Within DFT-r2SCAN, P on Si's site next to a vacancy of Si in 4H-SiC (space group P63mc) (4H polytype, charge -2, C1 but nearly Cs symmetry) is found to have a smallest bond length r(P–C) at the defect centre of 1.694 Å and a total spin magnetic moment of 1 μB.